Simulation summary

PET-OMAD-S+D3(BJ) (machine-learned potential) run on TiZrSe2H2Br2 (R3m, #160), 1 + 1 superlattice finished: cell volume per atom = 16.5 Å3/atom
r²SCAN run on RhCuZr2 (Cmmm, #65), 1 + 1 superlattice finished: N(E) within ~0.4 eV of E_F = 0.878 states/eV per atom